Computed values

The (150) surface plane of BaCuSn2 (Cmcm, no. 63) was studied in DFT-LDA, where its surface energy γ equals 0.77 J m-2.

TaNbN (P4/nmm, no. 129) was studied in r2SCAN meta-GGA, where its mass per unit volume equals 12.17 g/cm^3, its decomposition energy ΔEd (compound minus competing phases) equals 225 meV atom⁻¹, its cohesive energy per atom equals 7.21 eV atom⁻¹ and its electronic DOS g(EF) equals 0.51 per eV per atom.

Li2BeI4 (Pnma, no. 62) was studied in r²SCAN+rVV10, where its magnetic moment per atom equals 0.00 μB per atom.

The (0001) surface of Ba2BiSbO6 (R-3) was studied in r2SCAN meta-GGA (remark: perhaps lowered by a distortion), where its surface energy γ equals 0.77 J m-2.

Within PET-MAD, anharmonic (SCPH), static frequency at 300 K, on a structure that the potential relaxed and DFT didn't, RbPt4Sn12 (Im-3, no. 204) (temperature: 300) is found to have a static frequency of the lowest-lying zone-centre optic mode at 300 K by SCPH with a machine-learning interatomic potential of 48 cm⁻¹.

Within r2SCAN meta-GGA, YCo9Si2 (I41/amd, no. 141) is found to have a 1/α at 30.4 nm (TDDFT) of 17.8 nm, a 1/α at 58.4 nm (TDDFT) of 9.7 nm, a reflectivity at 30.4 nm (TDDFT) of 1.24 % and a reflectivity at 58.4 nm (TDDFT) of 10.3 %.

SrZnCr(PO4)2 (P-1, no. 2) was studied in r²SCAN+U, where its enthalpy of formation equals -2.59 eV atom⁻¹.

Within r²SCAN+rVV10, the (20-1) surface of Ba3Ge2N2 (P21/m) is found to have a vacuum work function of 2.57 eV.